{"formula": "zinc-blende GaSb", "sg": "F-43m", "case": "Br on Sb's site", "xc": "HSE06 hybrid DFT", "remark": "an unsure finite-size correction", "zero phonon line (hole capture at charge +1) [eV]": 0.57, "relaxation energy (hole capture at charge +1) [eV]": 0.15, "mean phonon energy (hole capture at charge +1) [meV]": 18, "lower bound on the Huang Rhys factor (hole capture at charge +1)": 8.5, "classical barrier to nonradiative capture (hole capture at charge +1) [eV]": 0.29, "emission peak if radiative (hole capture at charge +1) [eV]": 0.42}